DFT results

At the HISS level, a (100) film of intermetallic TiPt₅ (around 10 angstroms thick, outermost platinum swapped out for iridium) shows a workfunction of 5.41 eV.

At the DFT-HSE06 level, a neutral F interstitial in Na3BS3 (space group C2/c) (28-atom cell, from the pure elements) (remark: doubtful: it includes the strain energy of another functional's geometry) shows a formation energy E_f of -1.44 eV.

At the r²SCAN+rVV10 level, the neutral point defect Ti_{Ru} in rhombohedral titanium vanadium ruthenium oxide Ti₂VRuO₆ (space group R3) (40-atom supercell) shows a density of states within about 0.4 eV of the Fermi energy of 0.428 states/eV per atom, an electron spin polarization in an energy window around E_F of 37.60 %, a total magnetic moment per cell of 11.91 Bohr magnetons and a largest single-site spin moment (m_max) of 1.988 Bohr magnetons.

At the DFT-r2SCAN level, the monoclinic scandium indium gallium nitride ScInGa₂N₄(010) surface (space group C2/m) (thickness t = 6.3 Å) shows a calculated direct gap E_g,dir of 0.513 eV.

According to r²SCAN+rVV10, trigonal iron nickel telluride FeNiTe (space group P3̄m1) has a formation enthalpy of -0.13 eV per atom.

At the DFT-r2SCAN level, a sheet of Nb2Sn3S7Se3 (space group Cm) (1 layer) shows a VBM depth below vacuum of 5.72 eV.

According to DFT-r2SCAN, the point defect Ge_{P} in dittmarite-type CoH₂KO₅P (on 1 of 4 sublattice sites) has a cell parameter a of 5.563 Å, a b lattice parameter of 8.327 Å, a c lattice constant of 4.778 Å, a doped-site bond distance d_avg, averaged over the 4 nearest neighbours of 1.762 Å and a ΔV/V (per-atom volumes) of 1.096 %.

At the DFT-PBEsol level, the point defect Bi_{Ge} in rutile GeO₂ (on 1 of 8 sublattice sites) (remark: doubtful) shows a total magnetic moment per cell of 0.110 Bohr magnetons and a largest single-site spin moment (m_max) of 0.027 Bohr magnetons.